Computed values

Q: What does DFT-r2SCAN give for ZnLiRbO2 (C2/c, no. 15)?
A: The calculated bandgap energy is 3.05 eV.

Q: What does DFT-r2SCAN give for Ga4Cu4Tm3(121) surface (Immm, no. 71) (remark: on (121), nearest to Ga and Tm)?
A: The dissociation barrier of adsorbed NH3 (r2SCAN) is 1.06 eV and the transition-state energy ETS for dissociative adsorption of NH3 (r²SCAN) is -0.14 eV.

Task: estimate the DFT-r2SCAN result for MgReF6 (R-3).
Answer: formation energy from the elements -2.91 eV atom⁻¹

Q: What does DFT-r2SCAN give for AlInCs2O4 (I-4, no. 82)?
A: The formation energy from the elements is -2.20 eV atom⁻¹.

Task: estimate the DFT code (PBEsol) result for Si: silicon with 4 H added, structure 8cc986.
Answer: net change in energy since the start -0.36 eV

Q: What does VASP (PBE, initial state) give for the HS-Si(O)-S-Si-H dimer structure?
A: The Si(2p) core-electron binding energy shift at the right atom is 0.11 eV.

Q: What does DFT-r2SCAN give for Na3BaLaO4 (P21/m)?
A: The crystal binding energy relative to isolated atoms is 4.57 eV atom⁻¹.

Q: What does DFT-PBEsol give for the Ca–MgS–InP(110) heterostructure with 3 atomic planes of MgS?
A: The log₁₀ of the areal density of midgap states is 12.80 per eV and cm² and the work of separation is 1.20 J/m^2.

Q: What does DFT-r2SCAN give for Rh2As (Fm-3m)?
A: The mass density is 10.11 g/cc, the energy relative to competing phases is -116 meV per atom, the crystal binding energy relative to isolated atoms is 5.11 eV atom⁻¹ and the Fermi-level density of states is 0.34 per eV per atom.

Task: estimate the DFT-r2SCAN result for YNiGa (Pnma).
Answer: mass density 6.75 g/cc, energy relative to competing phases -27 meV per atom, crystal binding energy relative to isolated atoms 4.53 eV atom⁻¹ and Fermi-level density of states 0.60 per eV per atom

Task: estimate the DFT-r2SCAN result for NaF(10-12) surface (P63/mmc, no. 194).
Answer: γ_surf 0.56 J/m^2

Q: What does r2SCAN+rVV10 give for RhCuRb2Cl6 (P-3m1, no. 164)?
A: The mean atomic volume is 24.1 Å³/atom.

Q: What does HSE06 with PBE spin-orbit shift and PBE potential alignment give for ZnTe on Ga3InSb4 at −2.5% strain, cation first (remark: positive if it keeps its carrier in the second material)?
A: The valence band offset is 1.14 eV and the conduction band offset (CBO) is 0.626 eV.

Task: estimate the r2SCAN+rVV10 result for Mg2Tl2Te3 (P-3m1, no. 164).
Answer: calculated bandgap energy 0.77 eV

Q: What does DFT-r2SCAN give for CsCl-type AuMg?
A: The magnetic moment is 0.00 μB per atom.

Q: What does DFT-r2SCAN give for ZnCu2Cl4 (Fd-3m, no. 227)?
A: The mean atomic volume is 19.3 Å³/atom.